DFT-PBEsol gives TaCr2 in Fd-3m ((111)-plane biaxial strain: +0.75%) a softest optical mode frequency at q = 0 (negative if unstable) of 150.8 cm⁻¹.
DFT-r2SCAN gives In3Al2N3P2 in R3m a softest optical mode frequency at q = 0 (negative if unstable) of 37.71 cm⁻¹.
DFT-HSE06 predicts that LaNi2As2 in I4/mmm (-1.5% biaxial strain in the (001) plane) has a softest optical mode frequency at q = 0 (negative if unstable) of 64.62 cm⁻¹.
DFT-HSE06 predicts that Ti2AlN in P6_3/mmc (uniaxial strain ε = +2% along [1-100]) has a softest optical mode frequency at q = 0 (negative if unstable) of 110.2 cm⁻¹.
DFT-r2SCAN gives LaCoP in I4_1md (using the LaRhP cell parameters) a softest optical mode frequency at q = 0 (negative if unstable) of 89.29 cm⁻¹.
r2SCAN+D3(BJ) predicts that Ba2CdH6 in Fm-3m has a softest optical mode frequency at q = 0 (negative if unstable) of 96.59 cm⁻¹, a mean electronic dielectric constant ε∞ of 5.080, a static refractive index n(0) averaged over directions of 2.254 and a birefringence (ne − no) of 0.000.
DFT-PBEsol predicts that TaTiW3 in I4mm has a softest optical mode frequency at q = 0 (negative if unstable) of 92.39 cm⁻¹, a phonon-limited in-plane resistivity ρab at 300 K of 9.238 μΩ cm, a phonon-induced electrical resistivity in the c direction at 300 K of 16.36 μΩ cm, a total EPC strength λ of 0.479 and an electronic mean free path ℓ at 300 K of 7.060 nm.
PET-MAD-S 1.6+D3(BJ) (machine-learned potential) gives Ba4Ge3O10 in I4/mmm (+1.5% uniaxial strain along [110], other dimensions held) a softest optical mode frequency at q = 0 (negative if unstable) of 66.62 cm⁻¹.